DFT results

Task: estimate the r2SCAN+rVV10 result for the (001) surface plane of Bi3Hf4Te (P4mm).
Answer: surface energy 0.25 J m-2

Task: estimate the r²SCAN result for the (104) surface plane of W3Ta5 (P4/mmm).
Answer: surface energy 2.93 J m-2

Task: estimate the r²SCAN result for the (321) surface plane of AgCs (Pm-3m).
Answer: surface energy 0.09 J m-2

Task: estimate the r²SCAN result for the (112) surface plane of PdNb2Ta (Cmmm).
Answer: surface energy 2.27 J m-2

Task: estimate the r2SCAN+rVV10 result for the (001) surface plane of TiScSb (P4/nmm).
Answer: surface energy 1.11 J m-2

Q: What does r²SCAN give for the (110) surface plane of NiGdSi2 (Cmcm)?
A: The surface energy is 1.54 J m-2.

Q: What does vdW-DF-cx give for the (20-1) surface plane of Ta2Te3 (C2/m)?
A: The surface energy is 0.19 J m-2.

Task: estimate the r²SCAN result for the (10-11) surface plane of Ni6CaSi4 (P-6m2) (without spin polarization).
Answer: surface energy 1.66 J m-2

Q: What does r²SCAN give for the (40-1) surface of Zn16Si16Sb31N (C2)?
A: The surface energy is 0.64 J m-2.

Q: What does r²SCAN give for the (151) surface of Sc2Ir3Al (Cmmm)?
A: The surface energy is 2.20 J m-2.

Task: estimate the r2SCAN+U result for the (01-1) surface of Li3Ni5O10 (P1).
Answer: surface energy 0.66 J m-2

Task: estimate the r2SCAN+rVV10 result for the (0001) surface plane of rhombohedral LaOF.
Answer: surface energy 0.56 J m-2